DFT results

HSE06+D3(BJ) predicts that an O vacancy near the interface of amorphous Al2O3 on monolayer MoS2 (4.4 Å into the amorphous Al2O3 from interface 1, at a site bonded to 3 Al) (remark: one site in one model; shallow levels aren't counted; includes a wider rearrangement of the stack; a lower structure may be missing) has a stable charge state q for all Fermi levels in the gap of the MoS2 monolayer of 2 e.